crystal	space group	theory	energy offset between the first and second valence bands [eV]
lead thiocyanate	C2/c	r2SCAN+rVV10	0.02
Te₂Se	R3m	r2SCAN+rVV10	0.52
Fr₅AuO₂Te	P4/mmm	r2SCAN+rVV10	0.00
Cs4B2S5	Cm	r2SCAN+rVV10	0.43
K2SmBiSe4	P2/m	r2SCAN+rVV10	0.20
Y₂CuScTe₅	Cmc2₁	r2SCAN+rVV10	0.31
Na(H₂SO₄)₃(HSO₄)	P1	r2SCAN+rVV10	0.06
Tl₂Rh₂SnS₆	P3̄1m	r2SCAN meta-GGA	0.00
TlBaTeBr	R3̄m	r2SCAN+rVV10	0.14
Sr₄AsSe₂Cl	I4/mmm	r2SCAN+rVV10	0.00
La₂O₂ICl	P4mm	r2SCAN meta-GGA	0.00
HP2-silicon disulfide	P2₁/c	r2SCAN meta-GGA	0.00
AgXeF9	I4/m	r2SCAN+rVV10	0.09
CuZnGaSe₃	Cm	r2SCAN meta-GGA	0.26
Bi₂CuInSe₅	Cmc2₁	r2SCAN+rVV10	0.14
C₁₆H₁₂BClN₂	P2₁	r2SCAN+rVV10	0.00
Zn2SiSe4	I-42m	r2SCAN meta-GGA	0.58
LiZrCoSn	F-43m	r2SCAN meta-GGA	0.00
high-pressure uranium trioxide	-	r2SCAN meta-GGA	0.00
Ca₂ZrSnN₄	P2/m	r2SCAN meta-GGA	0.01
SrMgUO5	C2/c	r2SCAN meta-GGA	0.07
C₆H₈Be₂F₆N₄	C2/c	r2SCAN+rVV10	0.00
NaBaScBr₆	P3̄1c	r2SCAN+rVV10	0.00
C10H10O2	P-1	r2SCAN+rVV10	0.01